DFT-PBEsol predicts that CeGaO3 (space group Pnma) has a heat of formation of -2.62 eV per atom.
DFT-PBEsol predicts that a neutral vacant K site ($\mathrm{Va_{K}}$) in KCsO (space group C2/m) (36-atom cell) has a total magnetic moment per cell of 1 μB and a maximum site-projected spin moment of 0.147 μB.
MACE-MPA-0 (machine-learned potential) gives In$_{4}$TlI$_{5}$ (space group Immm) a heat of formation of -0.64 eV per atom.
optB88-vdW gives O substituting for F in NiRhF6 (space group R-3) (4.17% O) a maximum site-projected spin moment of 1.704 μB.